With hybrid DFT (HSE06), we obtain for a defect pair of N incorporated on the O sublattice and Si incorporated on the Al sublattice in alpha-alumina (charge -1, spin 1/2, about C1 symmetry, nucleus: Al with 6 O at 1.84 to 1.97 Å, 3.34 Å from the atom with the most spin) (remark: this charge is never the stable one; the isotropic part lacks core polarization) a principal ²⁷Al hyperfine coupling of smallest magnitude of 20.6 MHz, an intermediate-magnitude principal value of the ²⁷Al hyperfine tensor of 20.7 MHz and a largest-magnitude principal value of the ²⁷Al hyperfine tensor of 24.5 MHz.
Calculations on Ge on Al's site next to Mg on Al's site in wurtzite AlN (space group P63mc) (charge -1, spin 1/2, about C1 symmetry, nucleus: Al with 4 N at 1.86 to 1.91 Å, 3.15 Å from the atom with the most spin) with hybrid DFT (HSE06) (remark: this charge is never the stable one; rough, as it's sensitive to the k-mesh; the isotropic part lacks core polarization) yield a principal ²⁷Al hyperfine coupling of smallest magnitude of 9.42 MHz, an intermediate-magnitude principal value of the ²⁷Al hyperfine tensor of 9.94 MHz and a largest-magnitude principal value of the ²⁷Al hyperfine tensor of 13.5 MHz.